First-principles data

formula & case & method & remark & back-bond strength as mean ICOHP before modification, Ag–Ag bonds that stay intact at surface Ag bonding to 1 added Cl [eV] & mean ICOHP of the intact Ag–Ag back bonds after modification, for surface Ag bonded to 1 added Cl [eV] \\
\hline
Ag(111) slab, initially bare, with Cl surface coverage of 4.6 atoms per square nanometre & A = 0.86 nm² per surface cell & r2SCAN+rVV10 & from a provisional projection & -0.62 & -0.59 \\